Computed values

Task: estimate the DFT (r2SCAN) result for La2TiPd3As4 (space group P-4m2).
Answer: lanthanum electric field gradient (Vzz) 0.15 ×10²¹ V/m², electric field gradient asymmetry η at the lanthanum nucleus 0.01, magnitude of e²qQ/h at the La site 0.728 MHz, maximum lanthanum nuclear quadrupole resonance (NQR) frequency 0.156 MHz, titanium electric field gradient (Vzz) -1.53 ×10²¹ V/m² and electric field gradient asymmetry η at the titanium nucleus 0.00

Task: estimate the DFT (r2SCAN) result for Sr3Ir7Ga2 (space group R-3m).
Answer: gallium electric field gradient (Vzz) -11.4 ×10²¹ V/m², electric field gradient asymmetry η at the gallium nucleus 0.00, magnitude of e²qQ/h at the Ga site 47.2 MHz and maximum gallium nuclear quadrupole resonance (NQR) frequency 23.6 MHz

Task: estimate the DFT (r2SCAN) result for La5Ge5Si2 (space group C2/m).
Answer: silicon electric field gradient (Vzz) -3.74 ×10²¹ V/m² and electric field gradient asymmetry η at the silicon nucleus 0.36

Q: What does r2SCAN+rVV10 give for C11H9Cl2N3O (space group P-1)?
A: The oxygen electric field gradient (Vzz) is -16.2 ×10²¹ V/m², the electric field gradient asymmetry η at the oxygen nucleus is 0.13, the magnitude of e²qQ/h at the O site is 10.1 MHz and the maximum oxygen nuclear quadrupole resonance (NQR) frequency is 3.01 MHz.